First-principles data

Formula & System & Theory & Remark & Peak cross-section of the O K-edge absorption (1st of 3 peaks) [Mb] & Peak cross-section of the O K-edge absorption (2nd of 3 peaks) [Mb] & Peak cross-section of the O K-edge absorption (3rd of 3 peaks) [Mb] \\
\hline
glassy InGaZnO₄ & O atom (neighbours Zn at 2.02 Å (which has 4 O), In at 2.11 Å (5 O), In at 2.12 Å (5 O), In at 2.27 Å (5 O); 2.54 Å from the defect) at an O vacancy (charge +2; the missing O was bonded to 3 In; nearest metals In at 2.1 Å, In at 2.2 Å, In at 2.2 Å, Zn at 3.0 Å and In at 3.2 Å), broadening of 1 eV, energy axis shifted so the ZnO peak matches experiment & r2SCAN with half a core hole & not checked against measurements; a learned potential made the glass & 0.92 & 1.21 & 0.62 \\